Computed values

formula, space group, method, result
TaNaSe₂, "P6₃/mmc, No. 194", DFT-r2SCAN, density 7.45 g/cm³; energy above competing phases -5 meV/atom; cohesive energy 4.62 eV/atom
AlReGe, "P4/nmm, No. 129", DFT-r2SCAN, volume 14.3 Å³/atom